r²SCAN ΔSCF on r²SCAN+rVV10 geometries predicts that a surface Ir atom (bonded to 9 Ir, and to In of the adsorbate; level with the adsorbate-free surface's top heavy atom; one of 3 alike) beside reacted InMe3 (split into CH3In (on Ir) and 2 × CH3 (on Ir)) on adsorbate-free Ir(111) (adsorbed at a surface density of 0.98 × 10¹⁴ per cm²) (remark: its lab check passed, but had no case like this; other products may be lower) has an Ir 4f7/2 binding energy (referenced to the Fermi level, calibrated to one measured line) of 60.30 eV, an Ir 4f7/2 binding energy shift relative to the substrate peak of -0.50 eV, an initial-state term of ΔEB(Ir 4f7/2) relative to the substrate line of -0.56 eV and an Ir 4f7/2 final-state shift vs. the substrate line of 0.06 eV.